First-principles data

| Formula | Space group | System | Method | Remark | Activation energy for Sc-vacancy-mediated diffusion at equilibrium under Sc-rich conditions, referenced to the most stable site [eV] | Equilibrium activation energy Q for diffusion via Al vacancies in the Sc-rich limit, measured from its lowest-energy site [eV] | Equilibrium activation energy Q for diffusion via Sc vacancies in the Al-rich limit, measured from its lowest-energy site [eV] | Activation energy for Al-vacancy-mediated diffusion at equilibrium under Al-rich conditions, referenced to the most stable site [eV] |
|---|---|---|---|---|---|---|---|---|
| ScAl | Pm-3m, No. 221 | lithium impurity atoms dissolved, chemical potentials bounded by the elemental phases or spontaneous vacancy formation, competing compounds not considered | RPBE on r2SCAN geometries | the same calculation in r2SCAN missed its lab check; this route is in doubt | 3.42 | 2.99 | 1.67 | 4.69 |